Computed values

HSE06 predicts that interstitial H in cubic Y2O3 (Ia-3) (charge 0, spin 1/2, about C3 symmetry, nucleus: Y with 6 O at 2.25 to 2.32 Å, 4.14 Å from the atom with the most spin, mean of 3 alike) (remark: this charge is never the stable one; the isotropic part lacks core polarization) has a ⁸⁹Y Fermi contact coupling a_iso of -0.18 MHz and an Y-89 axial HFCC b (A∥ = a_iso + 2b) of -0.17 MHz.